Simulation summary

Calculations on monoclinic NaGeTaO5 (No. 15) with r2SCAN meta-GGA yield an electron effective mass m* of 0.78 m_e.

With r2SCAN+rVV10, we obtain for K3Y3TeS8 (R-3m) an electron effective mass m* of 0.51 m_e.

With r2SCAN meta-GGA, we obtain for Ca4PbSn (P4/mmm) an electron effective mass m* of 0.46 m_e.

Calculations on cubic BiTlKCs (No. 216) with r2SCAN+rVV10 yield an electron effective mass m* of 0.28 m_e.

With r2SCAN+rVV10, we obtain for trigonal Sn2SrCs3Cl9 (No. 164) an electron effective mass m* of 0.68 m_e.

Calculations on rhombohedral Nb3SiP6O24 (No. 146) with r2SCAN meta-GGA yield an electron effective mass m* of 3.70 m_e.

With r2SCAN meta-GGA, we obtain for orthorhombic NbInBa4O8 (No. 65) an electron effective mass m* of 1.30 m_e.

With r2SCAN meta-GGA, we obtain for rhombohedral Ni2KS3 (No. 166) an electron effective mass m* of 0.52 m_e.

With r2SCAN+rVV10, we obtain for triclinic HgCuNa2Br6 (No. 1) an electron effective mass m* of 13.00 m_e.

Calculations on tetragonal AgLiCl2 (No. 122) with r2SCAN meta-GGA yield an electron effective mass m* of 0.47 m_e.

With r2SCAN meta-GGA, we obtain for triclinic ZrK4O4 (No. 2) an electron effective mass m* of 0.56 m_e.

Calculations on orthorhombic SnPtSe (No. 29) with r2SCAN meta-GGA yield an electron effective mass m* of 0.18 m_e.

With r2SCAN+rVV10, we obtain for GdDyS2Br2 (Pmm2) an electron effective mass m* of 6.70 m_e.

Calculations on monoclinic U2ScBa3O9 (No. 8) with r2SCAN+U yield an electron effective mass m* of 5.20 m_e.

Calculations on triclinic C13H13BrN2O3 (No. 2) with r2SCAN+rVV10 yield an electron effective mass m* of 6.60 m_e.

Calculations on C9H16O5 (P21) with r2SCAN+rVV10 yield an electron effective mass m* of 2.10 m_e.

Calculations on cubic Mg3CuO4 (No. 221) with HSE06 hybrid DFT yield an electron effective mass m* of 1.10 m_e.

With r2SCAN+rVV10, we obtain for monoclinic C8H10N4NiO6 (No. 14) an electron effective mass m* of 39.00 m_e.

With r2SCAN+rVV10, we obtain for triclinic C5H8O3S (No. 2) an electron effective mass m* of 5.70 m_e.

With r2SCAN meta-GGA, we obtain for tetragonal InAgSiS4 (No. 82) an electron effective mass m* of 0.30 m_e.

Calculations on tetragonal Zr5CaBa4O15 (No. 83) with r2SCAN meta-GGA yield an electron effective mass m* of 0.57 m_e.

Calculations on monoclinic Zr2P2O12Se (No. 9) with r2SCAN meta-GGA yield an electron effective mass m* of 1.80 m_e.

Calculations on trigonal CdMg4Se5 (No. 156) with r2SCAN+rVV10 yield an electron effective mass m* of 0.28 m_e.

Calculations on Co2O3 (Pbca) with r2SCAN+U yield an electron effective mass m* of 2.60 m_e.